Computed values

Au₆In₃Sb₂(010) surface (P2₁/c), slab thickness = 11.3 Å; r²SCAN; surface energy σ: 0.47 J/m2
Ta₄WMo₅(110) surface (P4/mmm), slab thickness = 9.0 Å; WC (remark: doubtful: it includes the strain energy of another functional's geometry); surface energy σ: 3.03 J/m2